First-principles data

Q: What does r2SCAN+rVV10 give for As14Au2Te19 (space group #1) (middle pair)?
A: The shortest Au···Au pair distance d_min is 4.251 Å.

Task: estimate the PBEsol result for the (11-20) LaIrGe surface (space group #194) (8.5 Å film).
Answer: E_surf 1.3 J m-2

Q: What does HSE06 give for Ca3GaO (space group Pm-3m)?
A: The density of states within about 0.4 eV of the Fermi energy is 0.458 states/eV per atom.

Task: estimate the PET-MAD-S 1.6 (machine-learned potential) result for the (100) UBN surface (space group #63) (7.1 Å film).
Answer: E_surf 2.4 J m-2